Computed values

With HSE06, we obtain for CeSnAsN (R-3m) a calculated Eg (1L) of 1.56 eV.

Calculations on a B-on-N antisite defect next to Be replacing B in h-BN with HSE06 (remark: B_N–Be_B(+3) may not be converged; B_N–Be_B(+1) may not be converged) yield an E(3+/+) - E_VBM of 1.22 eV and an E_CBM - E(3+/+) of 4.33 eV.

Calculations on the (10-14) surface of SrHf(BO3)2 (R-3) (ending in O over O and SrHfB2O2) with r2SCAN yield a filled surface-state level above Ev of 0.82 eV, an energy of the lowest unoccupied surface state below the CBM of 0.26 eV and an azimuthally averaged tensile surface stress of 1.4 N/m.

With r2SCAN, we obtain for the Ge–Hf exchange defect in C49 HfGe2 (charge: 0) an energy cost of swapping two nearby atoms of 3.18 eV.

With r²SCAN with HSE06 band edges, we obtain for a Ca vacancy in Ca3Al2Si3O12 garnet (remark: further charges may be stable) an unpaired electron number in the q = -1 state of 1 and an unpaired electron number in the q = -2 state of 0.00.

With r2SCAN, we obtain for the (110) surface plane of orthorhombic Y3In5 (Cmcm) (outermost layer In, subsurface Y) an azimuthally averaged tensile surface stress of 1.2 N/m.

Calculations on the (10-11) surface of hcp Sc (P63/mmc) (ending in Sc over Sc) with r2SCAN yield an azimuthally averaged tensile surface stress of 0.4 N/m.

With r²SCAN with HSE06 band edges, we obtain for Nb on Ti's site in TiSnO4 (I41md) (remark: further charges may be stable) an unpaired electron number in the q = +1 state of 0.00 and an unpaired electron number in the q = 0 state of 1.

Calculations on interstitial Al in Al2S3 (I41/amd) with HSE06 yield an E(3+/+) - E_VBM of 1.96 eV and an E_CBM - E(3+/+) of 0.63 eV.

With r²SCAN+rVV10 with HSE06 band edges, we obtain for a K self-interstitial in antifluorite K2PtCl6 (remark: further charges may be stable) an unpaired electron number in the q = +1 state of 0.00 and an unpaired electron number in the q = 0 state of 1.

Calculations on Al replacing Sb in monoclinic Sb2S3 (C2/m) (4i site, fractional coordinates 0.13, 0, 0.49, growth regime where this defect forms most readily) with r²SCAN+rVV10 with HSE06 band edges (remark: further charges may be stable) yield a formation energy in the 0 charge state with the Fermi level at the valence band maximum of 0.75 eV and a formation energy in the -2 charge state with the Fermi level at the valence band maximum of 3.73 eV.

Calculations on F replacing S in chalcostibite CuSbS2 (crystallographic site 4c, frac. coords. [0.38, 0.25, 0.6]) with r²SCAN+rVV10 with HSE06 band edges (remark: further charges may be stable) yield a zero-phonon transition energy for hole capture by the q = -1 defect of 1.08 eV, a lattice relaxation energy for hole capture by the -1 charge state of 0.30 eV, an average phonon energy ⟨ħω⟩ for hole trapping at a defect of charge -1 of 13 meV, a lower bound on the Huang–Rhys factor S for hole capture in charge state -1 of 21.9, a classical barrier ΔEb for non-radiative hole capture in the -1 charge state of 0.52 eV and an emission maximum assuming radiative hole capture by a center of charge -1 of 0.79 eV.